* Ru(0001) B step with a triangular microfacet, Bi at every third edge position and a single Ru adatom at it: PBEsol (remark: the same calculation in r2SCAN+rVV10 missed its lab check on barriers; the adatom is metastable, as it's lower once it enters or rearranges the surface; it may sink or react before it hops; functionals disagree on its spin; the added element's arrangement is assumed) hopping barrier on the upper terrace 0.900 eV, hopping barrier along the step's foot 0.975 eV, barrier for descending the step by a hop, from its upper edge 0.965 eV, Ehrlich-Schwoebel barrier by a hop (descent saddle less terrace saddle) 0.524 eV, barrier for descending the step by exchange, from its upper edge 0.555 eV, Ehrlich-Schwoebel barrier by exchange (descent saddle less terrace saddle) 0.114 eV
* homoepitaxial Cu adatom at a close-packed step on Cu(100): PBEsol (remark: the same calculation in r2SCAN+rVV10 missed its lab check on barriers) hopping barrier on the upper terrace 0.625 eV, hopping barrier along the step's foot 0.389 eV, barrier for descending the step by a hop, from its upper edge 0.900 eV, Ehrlich-Schwoebel barrier by a hop (descent saddle less terrace saddle) 0.324 eV, barrier for descending the step by exchange, from its upper edge 0.630 eV, Ehrlich-Schwoebel barrier by exchange (descent saddle less terrace saddle) 0.054 eV